TiSi2 (titanium disilicide) in Cmcm, randomly distributed Ti vacancies, 9% of Ti sites, equivalent to 3.0 per 100 total lattice sites by PBEsol -> root-mean-square displacement of atoms from their ideal lattice positions 0.08 Å, largest principal strain against the perfect crystal at equal volume (in any cell, uncertain by up to 2 points) 0.4 %